First-principles data

Silver incorporated on the magnesium sublattice (AgMg) (site 1 of 4) in Mg$_7$ZnS$_8$ (Cmmm, no. 65) (site fraction 1/21) was studied in LDA, where its total spin moment per cell equals 0.972 μ_B and its max. atomic spin moment m$_s$ equals 0.182 μ_B.
Within r2SCAN, a neutral niobium-site vacancy (VNb) in TaNbMn$_4$ (F$\bar{4}$3m, no. 216) (periodic cell with 24 atoms) (remark: doubtful) is found to have a total spin moment per cell of 17.3 μ_B.
Within WC, silver incorporated on the cadmium sublattice (AgCd) (site 2 of 5) in Cd$_5$SSe$_4$ (Cm, no. 8) (site fraction 1/15) (remark: doubtful) is found to have a total spin moment per cell of 0.265 μ_B and a max. atomic spin moment m$_s$ of 0.035 μ_B.
Iron incorporated on the aluminum sublattice (FeAl) (site 5 of 5) in WMoAl$_{10}$ (P312, no. 149) (site fraction 1/40) was studied in PBE (remark: doubtful), where its total spin moment per cell equals 2.71 μ_B.